Calculated properties

compound	system	method	remark	net Ir loading per cycle at T = 400 °C [atoms/nm²]
thermal ALD of Ir on Ir(111) using Ir(EtCp)(CHD) and (CH₃)₂NNH₂	doses: 10 Pa for 2 s then 100 Pa for 10 s, with 5 s purges, chd: 1,3-cyclohexadiene	a mean-field microkinetic model on rev-vdW-DF2 (worse than guessing on published processes)	this model missed its lab check; the model has no sink for the precursor's carbon, so any that stays limits growth; no growth of Ir, with solid C favoured; that may be false, as this functional puts deposition too far uphill	0.062